HSE06 ΔSCF on r2SCAN+rVV10 geometries predicts that a Cl atom (in ClMoO2; bonded to Mo) of the adsorbed product of the step MoO2Cl2 → MoO2Cl* + Cl* on clean Si(100)-p(2×2) surface with asymmetric dimers (areal coverage of 0.85 per square nanometer) (remark: its lab check passed, but had no case like this; the product may have lower forms; less sure, as electrons probably drifted into a level that the hole pulls down) has a core-level Cl 2p3/2 binding energy (from the vacuum level of the adsorbate-free surface, calibrated to one measured line) of 203.96 eV.
RPBE ΔSCF on r2SCAN+rVV10 geometries gives a Cl atom (bonded to 3 Ru of the surface) of reacted BCl3 (split into BCl2 (on O and Ru) and Cl (on Ru)) on Ru(0001) slab with an ordered (2×2) overlayer of O adatoms in threefold hcp positions (¼ monolayer) (areal coverage of 0.99 per square nanometer) (remark: its lab check passed, but had no case like this; other products may be lower) a core-level Cl 2p3/2 binding energy (from the Fermi level, calibrated to one measured line) of 198.84 eV.
r2SCAN ΔSCF on r2SCAN+rVV10 geometries predicts that a Cl atom (bonded to Al, and to Al of the surface; one of 3 alike) of intact adsorbed AlCl3 on clean α-Al2O3(0001) slab (areal coverage of 0.73 per square nanometer) (remark: its lab check passed, but had no case like this) has a core-level Cl 2p3/2 binding energy (from the vacuum level of the adsorbate-free surface, calibrated to one measured line) of 204.99 eV.
r2SCAN ΔSCF on r2SCAN+rVV10 geometries gives a Cl atom (bonded to Si of the surface) of reacted ZrCl4 (split into Cl3Zr (on O) and Cl (on Si)) on CH3-functionalized a-SiO2 with 4.1 Si-CH3 sites per nm² (areal coverage of 0.69 per square nanometer) (remark: its lab check passed, but had no case like this; one small patch, and a learned potential made the glass; other products may be lower) a core-level Cl 2p3/2 binding energy (from the vacuum level of the adsorbate-free surface, calibrated to one measured line) of 204.70 eV.
HSE06 ΔSCF on r2SCAN+rVV10 geometries predicts that a Cl atom (bonded to Ti) of intact adsorbed TiCl4 on clean amorphous InGaZnO4 (areal coverage of 0.86 per square nanometer) (remark: its lab check passed, but had no case like this; one small patch, and a learned potential made the glass) has a core-level Cl 2p3/2 binding energy (from the vacuum level of the adsorbate-free surface, calibrated to one measured line) of 204.33 eV.
RPBE ΔSCF on r2SCAN+rVV10 geometries gives a Cl atom (bonded to Si, and to Ir of the surface; Cl-Si 2.43 Å, Cl-surface Ir 2.42 Å; one of 2 alike) of intact adsorbed SiHCl3 on bare Ir(111) surface (areal coverage of 0.98 per square nanometer) (remark: its lab check passed, but had no case like this; partly dissociated, with a bond stretched by over 18%; at best metastable, as a reacted form is lower) a core-level Cl 2p3/2 binding energy (from the Fermi level, calibrated to one measured line) of 198.15 eV.
RPBE ΔSCF on r2SCAN+rVV10 geometries predicts that a Cl atom (bonded to Si, and to Ru of the surface; one of 2 alike) of intact adsorbed SiMeCl3 on clean RuAl(110) surface (areal coverage of 1.00 per square nanometer) (remark: its lab check passed, but had no case like this; at best metastable, as a reacted form is lower) has a core-level Cl 2p3/2 binding energy (from the Fermi level, calibrated to one measured line) of 200.46 eV.
RPBE ΔSCF on r2SCAN+rVV10 geometries gives a Cl atom (bonded to 3 Mo of the surface) of reacted BCl3 (split into BCl2 (on Mo and O) and Cl (on Mo)) on Mo(110), with half a layer of O in threefold hollows (2×1) (coverage 0.89 per nm²) (remark: its lab check passed, but had no case like this; other products may be lower) a core-level Cl 2p3/2 binding energy (from the Fermi level, calibrated to one measured line) of 198.98 eV.